DFT results

Formula  Case  Theory  Remark  Result
Si  boron–vacancy complex (B_Si–V_Si), charge -1, C3v symmetry, local vibrational mode: the only one, 2-fold degenerate  RPBE at r²SCAN's lattice  the ground state's spin is unsure  harmonic wavenumber (64-site cell) 691 cm-1
hydroxylated α-cristobalite SiO2(101) (single silanols, 4.9 OH/nm²)  band of the O-H stretch of OH bonded to Ru and Si (one mode per cell) at the reacting site after the step O-H* + Ru(EtCp)(dmpd) → O-Ru(EtCp)* + Hdmpd (dmpd = 2,4-dimethylpentadienyl), 1.6 nm² supercell  PBEsol  such values missed their lab check in r2SCAN+rVV10; the product may have lower forms  harmonic wavenumber 3694 cm-1
hydroxylated m-HfO2(-111) (2.3 terminal OH and 2.3 μ-OH per nm²)  band of the bend of OH bonded to two Hf (the lower in wavenumber of 2 such; one mode per cell) at the reacting site before the step O-H* + SiMe2(NMe2)2 → O-SiMe2(NMe2)* + HNMe2, 1.3 nm² supercell  r²SCAN+rVV10  such values missed their lab check in r2SCAN+rVV10  harmonic wavenumber 943 cm-1; harmonic wavenumber with D in place of H 686 cm-1
β-Si3N4(0001) covered with NH2 (6.0 nm⁻²) and NH (6.0 nm⁻²)  band of the N-H stretch of hydrogen-bonded NH2 bonded to Si (one mode per cell) at the reacting site after the step N-H* + Hf(NEtMe)4 → N-Hf(NEtMe)3* + HNEtMe, 1.5 nm² supercell  PBEsol  such values missed their lab check in r2SCAN+rVV10; the product may have lower forms  harmonic wavenumber 3254 cm-1